PBE run on Fe2CoPt (Pmm2, No. 25) finished: heat of formation = -0.1 eV/atom
PBEsol run on Ti4CN3 (C2/m, No. 12), +2.4% biaxial strain in the (001) plane, other dimensions held finished: electronic density of states near the Fermi level (within about 0.2 eV) = 0.377 states/eV per atom, strain energy Es = 22.71 meV per atom, half-trace of the in-plane stress tensor (compression negative) = 15.33 GPa